* solid Fe2(C4H8S2)(CO)6 (C4H8S2 has SMILES CCC([S-])C[S-]), molecular crystal, space group P-1, 4 formula units per primitive cell, an ordered model of a disordered crystal: rev-vdW-DF2 minimum intermolecular Fe–O distance 4.03 Å
* Al(Me-amd)(C2H5)2 on NiAl(110) terminated by both Al and Ni, Me-amd: N,N'-dimethylacetamidinate: rev-vdW-DF2 (remark: this method missed its lab check on binding energies) Gibbs adsorption energy within the harmonic approximation at 200 °C and 10 Pa 0.25 eV
* hydroxylated monoclinic ZrO2(-111) surface (4.5 bridging OH/nm²), N atom (bonded to 2 C and Zr; one of 2 alike) of intact adsorbed Zr(NEtMe)4, coverage 0.75 per nm²: r2SCAN ΔSCF on r2SCAN+rVV10 geometries (remark: its lab check passed, but had no case like this; a bond of the surface opens) N 1s binding energy (referenced to the vacuum level of the adsorbate-free surface, calibrated to one measured line) 402.15 eV
* Pd_3 on TiN(111):O, with O in all sites of the next N layer, unreacted with the surface: PBEsol (remark: the same calculation in r2SCAN+rVV10 missed its lab check; an idealized termination) ΔE(upright or heaped − flat-lying) 0.21 eV
* W2C (tungsten hemicarbide) (space group P-31m), interstitial Mg diffusion: r2SCAN magnesium Bader net charge in the minimum-energy state 1.56 e, Mg magnetic moment in the lowest-energy configuration 0 μB, ground-state relaxation volume 12.7 Å³, shortest Mg–C interatomic distance in the most stable configuration 2.25 Å, shortest Mg–W interatomic distance in the most stable configuration 2.39 Å
* am-Ga2O3, O atom (bonded to 3 Ga; 2.64 Å from the defect) at an O vacancy (charge 0; the missing O was bonded to 3 Ga; nearest metals Ga at 1.5 Å, Ga at 1.6 Å, Ga at 2.1 Å, Ga at 3.2 Å and Ga at 3.4 Å): LAK on r2SCAN geometries (remark: such values missed their lab check; a learned potential made the glass) ¹⁷O NMR quadrupolar coupling parameter C_Q 6.79 MHz
* YAG (yttrium aluminium garnet) (space group Ia-3d), Au replacing Y: HSE06 zero-phonon line for hole capture in charge state -2 3.58 eV, reorganisation energy λ for hole capture by a centre of charge -2 1.25 eV, mean energy of the phonons coupled to hole capture by a centre of charge -2 54 meV, lower bound on the electron–phonon coupling strength (Huang–Rhys S) for hole capture at defect charge -2 23.0, crossing-point barrier for nonradiative multiphonon hole capture by the center in charge state -2 1.09 eV, vertical emission energy for radiative hole capture by the -2 state 2.33 eV
* OH-terminated α-cristobalite SiO2(101) bearing 4.9 single Si–OH groups per square nanometer, C atom (in C13H17O4Zr; bonded to H, O and 2 C; one of 2 alike) of the adsorbed product of the step O-Zr(MeCp)2(OMe)* + O3 → O-Zr(MeCp)(OMe)(MeCpO3)* (earlier: Zr(MeCp)2Me(OMe) binds at O-H and loses Me as CH4), coverage 0.61 per nm²: HSE06 ΔSCF on r2SCAN+rVV10 geometries (remark: not checked against measurements; the product may have lower forms) core-level C 1s binding-energy shift (relative to C bonded to H, 2 C and Zr in gaseous Zr(MeCp)2Me(OMe), a mean over 4 such atoms) 2.52 eV
* pyridine adsorbate on pristine IrO2(110), coverage 0.83 per nm², intact: r2SCAN+rVV10 (remark: the thin slab distorts) adsorbate charge state from Bader charge analysis (net charge, electron gain negative) 0.24 e, change in surface work function due to the adsorbate -1.38 eV
* baddeleyite-type hafnium(IV) oxide, Mg–H defect pair (Mg_Hf–H_i), net spin 1 μB at charge -2 and 0 μB at charge -3, in a metastable form at charge -2: HSE06 (remark: one charge is never the lowest (negative U); the pair isn't bound at some charges; one vibration describes it poorly; from an extrapolated curve; such values missed their lab check) Huang-Rhys parameter for charge state -3, from the relaxed geometry of charge state -2 65
* cubic scandium sesquioxide, Mg–Zr defect pair (Mg_Sc–Zr_Sc), in its lowest form at each charge: HSE06 (remark: not checked against measurements) defect relaxation volume for q = 0 0.0 Å³, lower bound over defect orientations of the formation energy change per unit tensile biaxial strain in the (001) plane, defect charge 0 -2 meV/%, max. slope of formation energy vs. (001) biaxial tensile strain across orientational variants of the defect, charge 0 1 meV/%, strain derivative of the defect formation energy for uniaxial stress along [110] (tensile strain positive), charge state 0, minimum over defect orientations -6 meV/%, dE_f/dε for uniaxial stress ∥ [110] (ε > 0 in tension, q = 0, max. over orientations) 4 meV/%
* SiH3SiH2SiH2* on Si-terminated Mo3Si(110) precovered by N(CH3)2* at 3.7 nm⁻², 1.35 nm² cell: RPBE//rev-vdW-DF2 (remark: the same calculation in rev-vdW-DF2 missed its lab check on clean surfaces; the layer rearranges into a higher form than its reference, and a lower one may exist; the search may have missed a lower arrangement of the layer) ΔE_form (ref. SiH4(g) and H2(g)) -0.18 eV
* amorphous mixed oxide of indium, gallium and zinc in the atomic proportions 1:4:1, O atom (of a hydroxyl; neighbours Ga at 1.97 Å (which has 5 O), Ga at 2.03 Å (5 O); H at 0.976 Å; 0.98 Å from the defect) at interstitial H (charge +1; as a hydroxyl; nearest metals Ga at 2.5 Å, Ga at 2.5 Å, Ga at 2.7 Å, Ga at 2.7 Å and Ga at 2.8 Å), 1 eV broadening, energy scale calibrated to ZnO's measured peak: r2SCAN with half a core hole (remark: not checked against measurements; a learned potential made the glass) O K-edge σ_abs at peak 1 of 3 1.14 Mb, O K-edge XANES peak height (absolute cross section, 2nd of 3 peaks) 0.98 Mb, σ_abs at the 3rd of 3 O K-edge peaks 1.03 Mb
* beta-trisilicon tetranitride, Hg replacing Si, charge 0, spin 1, about Cs symmetry, nucleus: Hg with 4 N at 2.04 to 2.16 Å, part of the defect, 2.16 Å from the atom with the most spin: HSE06 local spin population from Voronoi analysis 0.119 electrons, atomic s spin population ρs (PAW sphere) -0.015 electrons, site-projected net spin of p character (PAW sphere) 0.015 electrons, d-orbital spin population in the atom's PAW sphere 0.115 electrons
* HfN (hafnium(III) nitride) (space group Fm-3m), in tension along [111], other stresses relaxed: r2SCAN transverse strain perpendicular to the loading direction and to [1-10] at 15% tensile strain -3.3 %, transverse strain perpendicular to the loading direction and to [1-10] at 17.5% tensile strain -3.6 %
* bare bixbyite Y2O3(111), reaction YCl3* + PEt3(g) → YCl3(PEt3)* at a top Y atom (originally bonded to 5 O), 1.94 nm² cell: RPBE//r2SCAN+rVV10 (remark: not checked against measurements; a state may be metastable) ligand uptake energy (negative = exothermic) 0.18 eV
* 4H-SiC (space group P63mc), Sc on Si's site next to interstitial C, 4H polytype, charge 0, spin 1/2, on the quasi-cubic site of Si, about Cs symmetry, nucleus: Si with 4 C at 1.75 to 1.86 Å, 2.82 Å from the atom with the most spin: r2SCAN on HSE06 geometries (remark: the isotropic part lacks core polarization) isotropic part of the ²⁹Si hyperfine tensor -87.4 MHz, b(²⁹Si) (A∥ = a + 2b) -12.6 MHz
* AlN(10-10) with 1 ML NH2 atop surface Al and 1 ML H atop surface N (one per site), band of the Al-N stretch of NH bonded to Al and Hf (one mode per cell) at the reacting site after the step N-H* + Hf(NMe2)4 → N-Hf(NMe2)3* + HNMe2, 0.9 nm² cell: r2SCAN+rVV10 (remark: noisy force constants; the product may have lower forms) Cartesian force constant of the bonded pair projected onto the bond axis 15.7 eV/Å², relative contribution of the named vibration to the band 55 %
* P-4m2 Si3Ge with 1.9×10²⁰ Sb atoms/cm³ occupying 0.521% of the Si positions, ordered alloy, periodic array of neutral dopants, site beside 2 Si and 2 Ge, at the undoped r2SCAN lattice, site symmetry mm2, no spin-orbit coupling: r2SCAN (remark: not checked against measurements; another form is close in energy, and other methods may prefer it) band velocity at the Fermi surface normalized to the undoped band's (corrected for the dopant array's band folding) 0.99, spectral weight of the unfolded band at the Fermi surface 99 %, Sb band character at EF 1.5 %, contribution of the replaced host atom to the band at the Fermi surface before doping 0.4 %
* HCHO/Rh(111) (methylcyclopentadienyl precoverage 1.9 nm⁻²), 1.57 nm² cell: r2SCAN+rVV10//rev-vdW-DF2 (remark: the same calculation in rev-vdW-DF2 missed its lab check on clean surfaces; the slab's lower magnetic state isn't used) adsorption energy E_ads (negative = bound) -1.32 eV
* second transition state in the aqueous cleavage of the Si-O bond of Si(GeH3)3-OH (a cluster model of SiGe) by OH⁻, 3 further explicit waters, etchant at 1 mol/L, associative path; at this point: Si-O breaks and H transfer: B3LYP-D4/C-PCM Si–O_LG distance (LG: leaving group) 2.556 Å, abs(ν_imag) 89 1/cm
* Si0.5Ge0.5(100)-p(2×2) (clean, asymmetric-dimer model), O atom (bonded to H and C) of intact adsorbed HCOOH, coverage 0.82 per nm²: r2SCAN ΔSCF on r2SCAN+rVV10 geometries (remark: not checked against measurements; one random arrangement of the alloy; less sure, as electrons probably drifted into a level that the hole pulls down) BE(O 1s) − BE(O 1s of O bonded to H and C in gaseous HCOOH) -1.87 eV, final-state (screening) part of the O 1s shift relative to O bonded to H and C in gaseous HCOOH -3.43 eV
* amorphous Ta2O5 with 4.7 OH groups/nm², C atom (bonded to 3 H and N; one of 2 alike) of intact adsorbed SiMe3(NMe2), coverage 0.79 per nm²: r2SCAN ΔSCF on r2SCAN+rVV10 geometries (remark: its lab check passed, but had no case like this; one small patch, and a learned potential made the glass; the surface is metastable, as it has a lower form; at best metastable, as a reacted form is lower) C 1s binding energy (referenced to the vacuum level of the adsorbate-free surface, calibrated to one measured line) 289.79 eV
* NiSi (space group Pnma), randomly placed S atoms on Si sites, 3.1 per 100 lattice sites, or 6% of the Si sites: PBEsol RMS atomic displacement from lattice sites 0.04 Å, largest eigenvalue of the strain tensor relative to the volume-matched perfect crystal, in any cell, accurate to within 2 points 1.6 %